First-principles data

crystal	space group	theory	EFG Vzz (Ba) [×10²¹ V/m²]	ηQ(Ba)	size of the Ba NMR quadrupolar coupling CQ [MHz]	max. NQR freq. (Ba) [MHz]	EFG Vzz (Co) [×10²¹ V/m²]	ηQ(Co)
BaCo2Sn2	C2/c, #15	r2SCAN	-4.70	0.88	26.8	15.0	2.97	0.70